## P6₃mc phase of InN with 1.39% of its nitrogen atoms replaced by oxygen (4.5×10²⁰ cm⁻³), periodic array of neutral dopants, at the undoped r2SCAN lattice, no spin-orbit coupling
DFT-r2SCAN results
remark: not checked against measurements
theoretical band gap of the undoped host: 0.068 eV

## F-43m InSb containing 4.5×10²⁰ cm⁻³ of Sn_In defects (3.12% of In sites), periodic array of neutral dopants, at the undoped r2SCAN+rVV10 lattice, no spin-orbit coupling
TASK on r²SCAN geometries results
remark: not checked against measurements
theoretical band gap of the undoped host: 0.403 eV

## α-Ga2O3 (R-3c) doped with H on 4.17% of the O sites (2.6×10²¹ cm⁻³), periodic array of neutral dopants, at the undoped r2SCAN lattice, no spin-orbit coupling
LAK on r²SCAN geometries results
remark: not checked against measurements
theoretical band gap of the undoped host: 3.833 eV

## InAlP2 (P-4m2) with Cd on 6.25% of the Al sites (6.8×10²⁰ cm⁻³), ordered alloy, periodic array of neutral dopants, at the undoped r2SCAN lattice, no spin-orbit coupling
DFT-r2SCAN results
remark: not checked against measurements
theoretical band gap of the undoped host: 1.919 eV

## InGaZnO4 (R3m) with Lu on 6.25% of the In sites (7.7×10²⁰ cm⁻³), crystal with Ga and Zn in separate layers, periodic array of neutral dopants, at the undoped r2SCAN lattice, no spin-orbit coupling
LAK on r²SCAN geometries results
remark: not checked against measurements
theoretical band gap of the undoped host: 1.978 eV
theoretical gap between the doped cell's filled and empty bands (at the sampled k-points): 2.048 eV

## cadmium-doped γ-InSe, R3m, with Cd substituting for 6.25% of the In atoms (1.1×10²¹ /cm³), bulk layered crystal, periodic array of neutral dopants, site beside 3 Se and 1 In (in its layer's lower half, along z), at the undoped r2SCAN+rVV10 lattice, site symmetry 3m, no spin-orbit coupling
HSE06 on r²SCAN+rVV10 geometries results
remark: not checked against measurements
theoretical band gap of the undoped host: 1.119 eV

## GaP (F-43m) with O on 6.25% of the P sites (1.5×10²¹ cm⁻³), periodic array of neutral dopants, at the undoped r2SCAN lattice, no spin-orbit coupling
TASK on r²SCAN geometries results
remark: not checked against measurements
theoretical band gap of the undoped host: 2.369 eV

## GaP (F-43m) with Se on 3.12% of the P sites (7.7×10²⁰ cm⁻³), periodic array of neutral dopants, at the undoped r2SCAN lattice, no spin-orbit coupling
DFT-r2SCAN results
remark: not checked against measurements
theoretical band gap of the undoped host: 1.850 eV

## AlN (P63mc) with Tl on 2.78% of the Al sites (1.3×10²¹ cm⁻³), periodic array of neutral dopants, at the undoped r2SCAN lattice, no spin-orbit coupling
DFT-r2SCAN results
remark: not checked against measurements
theoretical band gap of the undoped host: 4.882 eV
theoretical gap between the doped cell's filled and empty bands (at the sampled k-points): 4.069 eV

## V-substituted 4H-SiC (P63mc, 2.78% of Si atoms replaced, dopant density 1.3×10²¹ cm⁻³), periodic array of neutral dopants, site beside 4 C (quasi-cubic), at the undoped r2SCAN lattice, site symmetry m, no spin-orbit coupling
HSE06 on r²SCAN geometries results
remark: not checked against measurements
theoretical band gap of the undoped host: 3.137 eV

## GaAlAs2 (P-4m2) with Si on 6.25% of the As sites (1.4×10²¹ cm⁻³), ordered alloy, periodic array of neutral dopants, at the undoped r2SCAN lattice, no spin-orbit coupling
DFT-r2SCAN results
remark: not checked against measurements
theoretical band gap of the undoped host: 1.448 eV

## InAlP2 (P-4m2) with Si on 1.56% of the P sites (3.4×10²⁰ cm⁻³), ordered alloy, periodic array of neutral dopants, at the undoped r2SCAN lattice, no spin-orbit coupling
TASK on r²SCAN geometries results
remark: not checked against measurements; the band edge that is followed isn't the host's outermost in this method
theoretical band gap of the undoped host: 2.574 eV

## F-43m BAs containing 5.7×10²⁰ cm⁻³ of S_As defects (1.56% of As sites), periodic array of neutral dopants, at the undoped r2SCAN lattice, no spin-orbit coupling
TASK on r²SCAN geometries results
remark: not checked against measurements
theoretical band gap of the undoped host: 1.574 eV

## c-SrTiO3:Y (Pm-3m) with Y_Sr on 6.25% of Sr sites, 1.0×10²¹ cm⁻³, periodic array of neutral dopants, at the undoped r2SCAN lattice, no spin-orbit coupling
HSE06 on r²SCAN geometries results
remark: not checked against measurements
theoretical band gap of the undoped host: 3.306 eV

## F-43m GaSb containing 5.5×10²⁰ cm⁻³ of B_Ga defects (3.12% of Ga sites), periodic array of neutral dopants, at the undoped r2SCAN+rVV10 lattice, no spin-orbit coupling
TASK on r²SCAN geometries results
remark: not checked against measurements
theoretical band gap of the undoped host: 0.891 eV

## F-43m InSb containing 2.3×10²⁰ cm⁻³ of C_In defects (1.56% of In sites), periodic array of neutral dopants, at the undoped r2SCAN+rVV10 lattice, no spin-orbit coupling
LAK on r²SCAN geometries results
remark: not checked against measurements
theoretical band gap of the undoped host: 0.350 eV